First-principles data

1. surface reaction SiBrI3_ads → SiBrI2_ads + I_ads on tetragonal MoSi2(110) terminated by both Mo and Si atoms: rev-vdW-DF2 (remark: not checked against measurements) reaction energy E_rxn, non-interacting separate adsorbates -0.82 eV
2. wurtzite GaN (P63mc), Ca on Ga's site next to Cd on Ga's site, in its lowest form at each charge: HSEsol (remark: the spin is unsure; not checked against measurements) (+/0) level relative to the valence band maximum 0.10 eV, pressure coefficient of the energy separation from the VBM up to the (+1/0) level -2 meV/GPa, ∂(E_CBM − ε(+1/0))/∂P 39 meV/GPa
3. near-interface Si dangling bond backed by three O, SiO2 on Si0.75Ge0.25(001) strained to Si, 3.6 Å into the amorphous SiO2 from interface 2, total charge 0, reaction: Si-H + H2S → Si-SH + H2: r2SCAN + harmonic transition-state theory (remark: one path at one site in one model; the products have a lower arrangement; only H's modes are counted; no tunnelling; not checked against measurements) H/D KIE for the reverse step at 125 °C 2.4, H/D KIE for the reverse step at 400 °C 2.2
4. amorphous Ga2O3, Ga atom (bonded to 5 O; 3.25 Å from the defect) at an O vacancy (charge 0; the missing O was bonded to 3 Ga; nearest metals Ga at 1.7 Å, Ga at 1.7 Å, Ga at 2.1 Å, Ga at 3.1 Å and Ga at 3.2 Å): r2SCAN meta-GGA (remark: not checked against measurements; a learned potential made the glass; with the core hole its sign may differ) ΔE_B(Ga 1s, initial state) with respect to the pristine-film Ga average -0.19 eV, initial-state ΔBE(Ga 1s) vs. the same atom without the defect 0.08 eV
5. In–As oxidation by Cl2(aq) in InAs modeled as the In(OH)2(H2O)-AsH2 cluster, 3 further explicit waters, etchant at 1 mol/L, multistep oxidation: PBE0-D3(BJ)/SMD//B3LYP-D4 (remark: this method missed its lab check; another path, with a much lower barrier, may be taken instead; rough, as its top isn't a saddle; the metal has fewer neighbors than in many solids, so may react far more easily than its film; the metal may hold too few waters; ωB97M-V's barriers on metals are below measured ones) Gibbs free energy of activation ΔG‡ at 25 °C for the greatest climb from the reactants or any previously reached minimum 5.6 kJ/mol, log10 k (Eyring, per bond, k in s⁻¹, 25 °C, 1 M etchant) 11.8
6. amorphous In-Ga-Zn oxide (In:Ga:Zn = 4:1:1), In atom (neighbours O at 2.04, 2.06, 2.11, 2.22 and 2.23 Å; nearest metal Ga at 3.09 Å; 3.73 Å from the defect) at an O vacancy with one H 2.9 Å away (charge 0; as H on metal; the missing O was bonded to 3 In and 1 Zn; the metals nearest to the vacant site are In at 2.1 Å, In at 2.2 Å, Zn at 2.3 Å, In at 2.3 Å and In at 3.6 Å): HSE06 on r2SCAN geometries (remark: not checked against measurements; a learned potential made the glass; it may ionize in a larger cell; this method's Ga and In couplings were 30 to 70% too small in two measured radicals; the isotropic part lacks core polarization; this form is never the stable one in HSE06) ¹¹⁵In isotropic hyperfine coupling constant 244 MHz, smallest-magnitude principal value of the ¹¹⁵In hyperfine tensor 238 MHz, intermediate-magnitude principal value of the ¹¹⁵In hyperfine tensor 238 MHz, principal ¹¹⁵In hyperfine coupling constant of greatest magnitude 256 MHz
7. reaction CoCp(CO)2(g) + 1/2 CH3OH(g) → Co(s) + CpH(g) + 1/2 HCHO(g) + 2 CO(g): optB88-vdW//rev-vdW-DF2 (remark: this method missed its lab check, putting depositions too far uphill) reaction energy (electronic) 2.23 eV, ΔG at 200 °C with each gas at 1 bar 0.64 eV, ΔG at 300 °C with each gas at 1 bar 0.35 eV, ΔG at 400 °C with each gas at 1 bar 0.07 eV
8. alpha-Al2O3 (R-3c), nearest-neighbor N_O–Y_Al pair, charge 0, spin 1/2, about C1 symmetry, nucleus: O with 4 Al at 1.86 to 1.97 Å, 2.62 Å from the atom with the most spin: PBEsol on HSE06 geometries a_iso(¹⁷O) -7.21 MHz, ¹⁷O anisotropic HFCC A_aniso (A∥ = A_iso + 2A_aniso) -7.93 MHz, electric quadrupole interaction constant eQV_zz/h of O-17 1.99 MHz, atomic spin population (Voronoi partitioning) 0.047 electrons
9. ordered Ga0.875Al0.125As (F-43m), Ru_i, an ordered alloy: HSE06 hybrid DFT (remark: a lower state may be missing; this method missed its lab check on levels) no-phonon line energy for electron trapping by the defect in charge state +1 0.83 eV, lattice relaxation energy for electron capture by the +1 charge state 0.15 eV, average vibrational quantum for electron capture by a centre of charge +1 24 meV, Huang–Rhys factor (lower bound) for electron capture in the +1 charge state 6.2, classical electron capture barrier ΔE_b (initial charge +1) 0.80 eV, peak emission energy E_em for electron capture at charge +1 (if radiative) 0.69 eV
10. abstraction Si(CH3)4(g) + O(g) → Si(CH2)(CH3)3(g) + OH(g): transition-state theory with Eckart tunneling on CCSD(T)//ωB97X-D3(BJ) (remark: this method's rates of abstraction were about tenfold off measurements) common logarithm of the high-pressure limiting rate coefficient in cm³ molecule⁻¹ s⁻¹ at 100 °C -14.9, common logarithm of the high-pressure limiting rate coefficient in cm³ molecule⁻¹ s⁻¹ at 200 °C -14.2, common logarithm of the high-pressure limiting rate coefficient in cm³ molecule⁻¹ s⁻¹ at 300 °C -13.6, common logarithm of the high-pressure limiting rate coefficient in cm³ molecule⁻¹ s⁻¹ at 400 °C -13.2
11. Nb(CH3)3Cl2 adsorbed on the N(CH3)2-precovered Si-terminated NbSi2(10-12) surface (3.3 N(CH3)2/nm²), 1.53 nm² cell: rev-vdW-DF2 (remark: the layer rearranges into a higher form than its reference, and a lower one may exist; the search may have missed a lower arrangement of the layer) longest Nb–C bond in the adsorbed species 2.67 Å, C-H bond length of the adsorbed species 1.15 Å, longest Nb–Cl bond in the adsorbed species 2.54 Å
12. single Ge atom adsorbed on Cu(111): r2SCAN+rVV10 adatom–Cu bond length (shortest) at the most stable site 2.37 Å, vertical distance above the outermost atom of the clean surface, at the minimum-energy site 1.84 Å, Bader charge at the lowest-energy site 0.18 e, absolute Hirshfeld spin moment of the adatom at its most stable site 0.00 μB, energy in the hcp hollow less that in the fcc hollow 0.049 eV
13. MgZnO2 (Pmc21) with Mo on 6.25% of the Mg sites (1.3×10²¹ cm⁻³), ordered alloy, periodic array of neutral dopants, at the undoped r2SCAN lattice, site symmetry 1, no spin-orbit coupling: TASK on r2SCAN geometries (remark: not checked against measurements; another form is close in energy, and other methods may prefer it; its carriers are neither clearly free nor bound) band-center energy of the second-lowest Mo d level in the majority-spin conduction band, referenced to the VBM 5.40 eV, E_min − E_VBM of the second-lowest majority-spin Mo d level in the conduction band 5.18 eV, second-lowest majority-spin Mo d CB-level top, E − E_VBM 5.91 eV, filling of the second-lowest majority-spin Mo d level in the conduction band 0.0 %, second-lowest majority-spin Mo d conduction-band level weight on Mo 53 %
14. chlorine incorporated in place of oxygen in an amorphous oxide of In, Ga and Zn in the atomic ratio 10:1:1, at an O site originally bonded to In at 2.01 Å, In at 2.12 Å, In at 2.14 Å, Fermi level at the conduction band minimum, against ½Cl2 and ½O2: HISS (remark: a learned potential made the glass; not checked against measurements; one site in one model; includes a lasting rearrangement of the glass) energy of formation for charge state +1 1.34 eV
15. amorphous oxide of Ga and Zn in the atomic ratio 2:1, O atom (neighbours Ga at 1.81 Å (which has 4 O), Zn at 1.93 Å (4 O), Zn at 1.95 Å (4 O)), defect-free, quenched sample 7, 1 eV broadening, energy scale calibrated to ZnO's measured peak: LAK with a full core hole on r2SCAN geometries (remark: such values missed their lab check; a learned potential made the glass) oxygen K-edge photoabsorption onset (defined by σ reaching 0.25 Mb) 531.78 eV, spectral centroid E_c of the oxygen K-edge absorption in the range 528 to 548 eV 538.74 eV, O K-edge XANES peak energy (peak 1 of 2) 535.6 eV, E_peak (O K-edge XAS, 2nd of 2 peaks) 544.4 eV
16. 2H-MoSe2 (space group P63/mmc) with Te replacing 2.08% of the Se atoms (6.7×10²⁰ cm⁻³), bulk layered crystal, periodic array of neutral dopants, at the undoped r2SCAN+rVV10 lattice, no spin-orbit coupling: LAK on r2SCAN+rVV10 geometries (remark: not checked against measurements) number of itinerant carriers in the host bands per dopant 0.00
17. the reaction Al(CH3CH(CH2)CH3)3* → Al(CH3CH(CH2)CH3)2* + CH3CH(CH2)CH3* on Al/Sc-terminated Al3Sc(111) precovered with 10.3 Sc per nm², 2.03 nm² cell: harmonic transition-state theory on optB88-vdW//rev-vdW-DF2 (remark: the same calculation in rev-vdW-DF2 missed its lab check on clean surfaces' barriers; the surface itself rearranges; no saddle was found on the path; may be too fast, as any rise to the separated fragments isn't counted) log10 of the rate constant of the forward reaction in s⁻¹ at 200 °C 11.1, log10 of the rate constant of the forward reaction in s⁻¹ at 300 °C 11.7, log10 of the rate constant of the forward reaction in s⁻¹ at 400 °C 12.1, log10 of the probability of reaction per surface impingement from the gas at 300 °C 0.0
18. amorphous In-Ga oxide (In:Ga = 1:2), O atom (bonded to 1 In and 3 Ga; 3.99 Å from the defect) at an O vacancy holding one H (charge +1; as H on metal; the missing O was bonded to 1 In and 2 Ga; nearest metals Ga at 1.8 Å, Ga at 1.9 Å, In at 2.1 Å, Ga at 3.0 Å and Ga at 3.3 Å): r2SCAN meta-GGA (remark: such values missed their lab check; a learned potential made the glass) C_Q (e²qQ/h) of ¹⁷O 2.35 MHz, electric field gradient asymmetry parameter 0.38
19. cubic InP (F-43m), In_P, net spin 3 μB at charge +1 and 2 μB at charge 0: HISS (remark: this method missed its lab check) (+/0) level relative to the valence band maximum 0.83 eV, (+/0) level's depth below the conduction band minimum 0.90 eV
20. aqueous conversion of [VF2(OH)2(H2O)2]⁻ (distorted octahedral, triplet) to [VF2(OH)2]⁻ (tetrahedral, triplet), balanced by liquid water: ωB97M-V/SMD//B3LYP-D4 with no outer waters (remark: not checked against measurements) ΔG° at 25 °C 6.2 kJ/mol
21. cubic SrTiO3, Ag_Ti: HSE06 hybrid DFT no-phonon line energy for electron trapping by the defect in charge state -1 1.88 eV, lattice relaxation energy for electron capture by the -1 charge state 1.08 eV, average vibrational quantum for electron capture by a centre of charge -1 86 meV, Huang–Rhys factor (lower bound) for electron capture in the -1 charge state 12.5, classical electron capture barrier ΔE_b (initial charge -1) 0.15 eV, peak emission energy E_em for electron capture at charge -1 (if radiative) 0.80 eV
22. N-containing O vacancy near the interface of Al2O3 on an Ga-terminated GaAs(001) surface, 0.1 Å into the amorphous Al2O3 from interface 1, the upper cation-terminated (001) face of GaAs against Al2O3: r2SCAN meta-GGA (remark: one site in one model; shallow levels aren't counted) sole stable charge state within the GaAs band gap -1 e
23. 4H-SiC (P63mc), Y on C's site, 4H polytype, quasi-cubic (k) C site, charge +3, Y relaxed off the site, like an interstitial beside a vacancy: HSE06 (partly with r2SCAN force constants) + T-matrix (remark: not checked against measurements; the defect's scattering is probably a little low; a charged defect's resonance can depend on the cell's size; from a small supercell, whose images affect the defect strongly) lowest phonon resonance frequency (sharp or broad resonance) in the scattering phase shifts 3.9 THz
24. GaAs (F-43m), vacancy on the As sublattice at the Ga core of the perfect 60° dislocation, Burgers vector 1/2⟨110⟩, line along ⟨110⟩, glide plane (111), core structure: glide set, with a 5/7 ring and a single period, one defect per 16.0 Å of line: r2SCAN meta-GGA separation between the most favourable binding site and the centre of the dislocation core in charge state -1 3.2 Å, Voronoi excess volume, before segregation, of its most favourable core site at charge -1 -5.9 %